First-principles data

r2SCAN gives Gd2YMg3Rh2Cu (Amm2) a gadolinium 5d density of states at the Fermi energy per eV per gadolinium atom of 0.91, a gadolinium 4f density of states at the Fermi energy per eV per gadolinium atom of 0.044, an yttrium 4d density of states at the Fermi energy per eV per yttrium atom of 0.92, a rhodium 4d density of states at the Fermi energy per eV per rhodium atom of 0.32 and a copper 3d density of states at the Fermi energy per eV per copper atom of 0.078. r2SCAN predicts that HfCo7 (P4/mmm) has an energy width ΔE of the hyperbolic window of 0.00 eV and an average imaginary part of the interband relative permittivity (800–2500 nm) of 55. r2SCAN predicts that Ra2AlCmO5 (P21/m) has a mean Bader atomic volume of radium of 27.4 Å³, a mean Bader atomic volume of aluminum of 3.6 Å³, a mean atomic basin volume of curium from Bader analysis of 16.9 Å³ and a mean Bader atomic volume of oxygen of 16.2 Å³. r²SCAN+U+rVV10 predicts that C6H12MnO14P2 (P-1) has an elastic modulus c24 of -3.7 GPa, an elastic modulus c25 of 1.0 GPa, an elastic modulus c26 of 2.8 GPa, an elastic modulus c34 of -0.4 GPa, an elastic modulus c35 of -13.6 GPa and an elastic modulus c36 of -3.2 GPa. r²SCAN+U+rVV10 predicts that Cs3BaMn2Br9 (P-3m1) has a valence-band separation Ev1 − Ev2 within the VBM spin channel of 0.00 eV. r2SCAN gives Pd2AgBi (Fm-3m) a mean Bader atomic volume of palladium of 17.7 Å³, a mean Bader atomic volume of silver of 16.8 Å³ and a mean Bader atomic volume of bismuth of 20.5 Å³. r²SCAN+rVV10 gives K3Cr2UTe6 (C2/m) a volume per atom of 32 Å^3/atom. r2SCAN gives Ta6CrMn5 (Cmmm) a heat of formation of -0.1 eV/atom. r2SCAN gives Tl2Pt5S6 (P2_1/c) a mean Bader charge on thallium atoms of 0.61 e, a mean Bader charge on platinum atoms of 0.21 e and a mean Bader charge on sulfur atoms of -0.38 e. r²SCAN+rVV10 gives Ho6MnBi2 (P-62m) a zz component of the Mn electric-field-gradient tensor in its principal axis system of 0.17 ×10²¹ V/m², a quadrupole asymmetry parameter for manganese of 0.00, a magnitude of the Mn quadrupole coupling constant of 1.34 MHz, a max. NQR freq. (Mn) of 0.403 MHz, a zz component of the Bi electric-field-gradient tensor in its principal axis system of 1.56 ×10²¹ V/m² and a quadrupole asymmetry parameter for bismuth of 0.00. r2SCAN predicts that YZnSn2 (P4/mmm) has an absorptive part of the interband relative permittivity at 0.5 eV of 88, an absorptive part of the interband relative permittivity at 0.75 eV of 55, an absorptive part of the interband relative permittivity at 1 eV of 35, an absorptive part of the interband relative permittivity at 1.25 eV of 27, an absorptive part of the interband relative permittivity at 1.5 eV of 23 and an absorptive part of the interband relative permittivity at 2 eV of 18. r2SCAN predicts that Sc4AgGa2Al (R-3m) has a scandium 3d density of states at the Fermi energy per eV per scandium atom of 1.06, a silver 4d density of states at the Fermi energy per eV per silver atom of 0.17, a gallium 4s density of states at the Fermi energy per eV per gallium atom of 0.020, a gallium 4p density of states at the Fermi energy per eV per gallium atom of 0.21 and an aluminum 3p density of states at the Fermi energy per eV per aluminum atom of 0.36. r2SCAN gives SrNi2As2 (P4/nmm) a strontium 4d density of states at the Fermi energy per eV per strontium atom of 0.35, a nickel 3d density of states at the Fermi energy per eV per nickel atom of 0.85, an arsenic 4s density of states at the Fermi energy per eV per arsenic atom of 0.055 and an arsenic 4p density of states at the Fermi energy per eV per arsenic atom of 0.45. r2SCAN predicts that YTa2Fe9 (R-3m) has a plasma energy ħω_p of 2.78 eV, an RMS Fermi velocity of 2.92 ×10⁵ m/s, an interconnect figure of merit ρλ of 20.2 ×10⁻¹⁶ Ω m², a smallest principal plasma frequency of 2.20 eV, a largest principal value of ωp of 3.03 eV and a product of resistivity and electron mean free path along the most favourable axis of 17.4 ×10⁻¹⁶ Ω m². r²SCAN+rVV10 predicts that SbNSe (P2_1/c) has a hole DOS mass mdh of 3.6 m_0, an effective density of states in the valence band at 300 K of 1.7e+20 per cm³ and an energy separation between the two highest valence bands of 0.00 eV. r2SCAN predicts that NiPd2 (Pnma) has a plasma energy ħω_p of 5.16 eV, an RMS Fermi velocity of 4.41 ×10⁵ m/s, an interconnect figure of merit ρλ of 11.4 ×10⁻¹⁶ Ω m², a smallest principal plasma frequency of 5.05 eV, a largest principal value of ωp of 5.35 eV and a product of resistivity and electron mean free path along the most favourable axis of 10.6 ×10⁻¹⁶ Ω m². r2SCAN predicts that NpSi3 (Pm-3m) has a magnetic moment per atom of 0.0 μB per atom. HSE06 predicts that AlRu2O6 (P321) has a calculated direct band gap of 0.66 eV. r²SCAN+U gives Ca2MgCr2O8·2H2O (P-1) a fully spin-polarised energy range at the top of the valence band of 2.18 eV and a width of the fully spin-polarized energy window above the CBM of 0.85 eV. r²SCAN+rVV10 predicts that C5H3Br2Cl2HgN (P2_1/c) has an electron occupation of the 1s subshell per hydrogen atom of 0.7, an occupied H 1s band centre relative to the VBM of -6.00 eV, an electron occupation of the 4p subshell per bromine atom of 5.5, an occupied Br 4p band centre relative to the VBM of -1.26 eV, an electron occupation of the 3p subshell per chlorine atom of 5.0 and an occupied Cl 3p band centre relative to the VBM of -2.98 eV. r²SCAN+rVV10 predicts that Ba2HfZrS6 (Fm-3m) has a bulk elastic modulus of 82 GPa. r2SCAN predicts that LaNi2SnSb (P4/nmm) has a mean Bader atomic volume of lanthanum of 22.1 Å³, a mean Bader atomic volume of nickel of 15.8 Å³, a mean Bader atomic volume of tin of 22.2 Å³ and a mean Bader atomic volume of antimony of 24.6 Å³. r²SCAN+rVV10 predicts that Sr2CaInN (P4/mmm) has a mean Bader atomic volume of strontium of 21.0 Å³, a mean Bader atomic volume of calcium of 16.0 Å³, a mean Bader atomic volume of indium of 56.5 Å³ and a mean Bader atomic volume of nitrogen of 21.9 Å³. r2SCAN gives La2MgPd2 (P4/mbm) a volume per atom of 25 Å^3/atom.